[rev-vdW-DF2] the reaction HCOOH* → CHOH* + O* on Ir(111) precovered with 3.9 CO per nm², 1.03 nm² cell (remark: this method missed its lab check on clean surfaces' barriers): activation barrier from the adsorbed reactant = 1.06 eV, reverse activation barrier from the separately adsorbed products = 0.74 eV, energy of the transition state relative to the gas-phase reactant = 0.39 eV, energy of the transition state less that on the clean surface, both relative to the gas = 0.23 eV
[rev-vdW-DF2] dissociation (CH3)3CNH2* → (CH3)3CNH* + H* on the Mo(110) surface precovered with 1.1 toluene molecules per nm², 1.75 nm² cell (remark: this method missed its lab check on clean surfaces' barriers): activation barrier from the adsorbed reactant = 0.63 eV
[RPBE//rev-vdW-DF2] surface step Rh(acac)(CO)2* → Rh(CO)2* + acac* on the rhodium (211) surface predosed with 7.9 O per nm², 1.78 nm² cell, acac: acetylacetonate (remark: the surface itself rearranges; DFT didn't follow the whole path; the reactant is unbound in this method, so this means little): activation barrier from the adsorbed reactant = 1.32 eV
[RPBE//rev-vdW-DF2] surface reaction OH(ads) → H(ads) + O(ads) on Al-terminated Ni2Al3(10-11): activation barrier from the adsorbed reactant = 1.00 eV
[optB88-vdW//rev-vdW-DF2] C2H5* → CH3CH* + H* step on the (101) face of Al/Cu-terminated θ-CuAl2 (remark: the same calculation in rev-vdW-DF2 missed its lab check): activation barrier from the adsorbed reactant = 1.33 eV
[optB88-vdW//rev-vdW-DF2] loss of one H atom from adsorbed CH3CCH to the Hf/N-terminated HfN(100) surface, leaving CH3CC* and H* (remark: the same calculation in rev-vdW-DF2 missed its lab check): activation barrier from the adsorbed reactant = 0.95 eV, energy of the transition state relative to the gas-phase reactant = -0.89 eV
[RPBE//rev-vdW-DF2] reaction Ti(N(CH3)2)3(Cp)* → Ti(N(CH3)2)3* + (Cp)* on Si-terminated C54-TiSi2(111) precovered with 3.3 N(CH3)2 per nm², 1.82 nm² cell (remark: the reactant is unbound in this method, so this means little): activation barrier from the adsorbed reactant = 3.86 eV
[rev-vdW-DF2] the reaction MoOI3* → MoOI2* + I* on Mo/Si-terminated tetragonal MoSi2(110) (remark: this method missed its lab check): activation barrier from the adsorbed reactant = 0.31 eV
[r²SCAN+rVV10//rev-vdW-DF2] H loss from adsorbed SiH3CH3 to give SiH2CH3* and H* on the Ni/Si termination of NiSi(111) after preadsorption of 5.2 CH3/nm², 1.16 nm² cell (remark: the same calculation in rev-vdW-DF2 missed its lab check on clean surfaces' barriers; DFT didn't follow the whole path): activation barrier from the adsorbed reactant = 0.41 eV, reverse activation barrier from the separately adsorbed products = 0.70 eV, energy of the transition state less that on the clean surface, both relative to the gas = 0.44 eV
[optB88-vdW//rev-vdW-DF2] the reaction Si2H6* → SiH3SiH2* + H* on Si-terminated CoSi2(111) precovered with 2.7 (Cp) per nm², 1.49 nm² cell (remark: the same calculation in rev-vdW-DF2 missed its lab check on clean surfaces' barriers; the barrier may be far too high, as the path may not begin at the reactant's lowest pose; the layer rearranges into a higher form than its reference, and a lower one may exist; the search may have missed a lower arrangement of the layer; DFT didn't follow the whole path): activation barrier from the adsorbed reactant = 0.36 eV, energy of the transition state relative to the gas-phase reactant = -0.12 eV
[r²SCAN+rVV10//rev-vdW-DF2] the reaction CH2NC(CH3)NCH* → CHNC(CH3)NCH* + H* on Al/Ru-terminated RuAl(110) (remark: the same calculation in rev-vdW-DF2 missed its lab check; the slab's lower magnetic state isn't used): activation barrier from the adsorbed reactant = 0.19 eV
[r²SCAN+rVV10//rev-vdW-DF2] the reaction Ru(hfac)2(CO)2* → Ru(CF3C(O)CC(CF3)O)(hfac)(CO)2* + H* on Ru(0001) precovered with 5.0 O per nm², 1.59 nm² cell, hfac: hexafluoroacetylacetonate (remark: the same calculation in rev-vdW-DF2 missed its lab check on clean surfaces' barriers; the barrier may be too high, as the path starts above the reactants' lowest state): activation barrier from the adsorbed reactant = 1.27 eV, energy of the transition state less that on the clean surface, both relative to the gas = 1.29 eV
[r²SCAN+rVV10//rev-vdW-DF2] CH4(ads) → CH3(ads) + H(ads) over CH3-precovered (8.6 per nm²) Al/Sc-terminated Al3Sc(111), 1.16 nm² cell (remark: the same calculation in rev-vdW-DF2 missed its lab check on clean surfaces' barriers): activation barrier from the adsorbed reactant = 2.07 eV, reverse activation barrier from the separately adsorbed products = 1.23 eV, energy of the transition state relative to the gas-phase reactant = 1.89 eV, energy of the transition state less that on the clean surface, both relative to the gas = 0.64 eV
[rev-vdW-DF2] elementary step CH2CC* + * → CHCC* + H* on NiAl(100) with Al termination (remark: this method missed its lab check): activation barrier from the adsorbed reactant = 1.45 eV
[rev-vdW-DF2] the reaction Al(CH3)2Cl* → Al(CH3)Cl* + CH3* on Al/Co-terminated CoAl(110) precovered with 3.3 PF3 per nm², 0.91 nm² cell (remark: this method missed its lab check on clean surfaces' barriers; an adsorbate has partly split): activation barrier from the adsorbed reactant = 0.18 eV